[DFT (PBE)] BiLiO3 (R-3c), +2% (0001) biaxial strain: lattice constant a = 5.561 Å, lattice constant c = 14.21 Å, density = 6.911 g/cm³, mean distance to the nearest neighbour = 2.011 Å, shortest distance from Bi to its first shell of neighbours = 2.151 Å, longest distance from Bi to its first shell of neighbours = 2.151 Å
[PBE+U] Sn3Mn3SiO8 (Cmc21): largest spin moment on one atom = 4.540 μB